Task: estimate the r²SCAN+rVV10 result for the reaction Si3H8(g) → Si3H7* + H* (dissociative adsorption) at neighbouring atoms of two dimers in one row (bare Si and bare Si) on clean Si(001)-(2×1) (2.36 nm² cell) (remark: other bonds change too).
Answer: zero-point correction to ΔE_rxn, from the separated reactants to the product 0.03 eV

Task: estimate the transition-state theory on r²SCAN+rVV10 result for the reaction MoO2Cl2 → MoOCl2* + O* at a full inhibitor layer of butanethiol (bound by BuSH → C4H9S* + ½ H2; 6.1 per nm²) on bare Co(0001) slab (1.47 nm² cell, gas at 10 Pa) (remark: not checked against measurements; from a constrained structure, not a true saddle; the inhibitors move aside, over an unknown barrier; the product can fall back, so it assumes a further step that takes 1 s; the top may be a constrained point on the way into the layer; with estimated vibrations).
Answer: log10 of the net turnover frequency in s⁻¹ at 250 °C, neglecting competing reactions -18.9, log10 of the net turnover frequency in s⁻¹ at 400 °C, neglecting competing reactions -14.7 and log10 of the net turnover frequency in s⁻¹ at 550 °C, neglecting competing reactions -13.7